DFT results

Task: estimate the r²SCAN result for BaAu2SnO2Se2 [C2].
Answer: formation energy -1.06 eV/atom

Q: What does GGA-PBEsol give for MgTiCu4In2 [P4/mmm]?
A: The density of electronic states g(E) within roughly 0.2 eV on either side of the Fermi level is 0.339 states/eV per atom.

Q: What does r²SCAN give for Au2Ca2BiSb [P-4m2]?
A: The average volume per atom is 26.6 Å³ per atom.

Task: estimate the r²SCAN result for TaGe2 [P6222] (+1.5% shear strain between [0001] and [1-100]).
Answer: mean distance to the closest neighbouring atom 2.656 angstrom, minimum first-shell coordination distance d_min of Ta 2.664 angstrom and maximum distance from Ta to its first-shell neighbors 2.895 angstrom

Q: What does PET-OMAD-S (machine-learned potential) give for ordered Hf0.5Ti0.5SiO4 [I-4m2]?
A: The vt (polycrystal) is 4.389 km/s and the Debye temperature ΘD from the average sound velocity is 672.2 K.

Task: estimate the optB86b-vdW result for Bi2SSe2 [R-3m].
Answer: theoretical minimum vertical band gap 0.193 eV

Task: estimate the HSE06 result for Sn3Si2 [Imm2].
Answer: average volume per atom 28.5 Å³ per atom

Task: estimate the AM05 result for Li2LaScTe4 [P2/m].
Answer: average volume per atom 28.0 Å³ per atom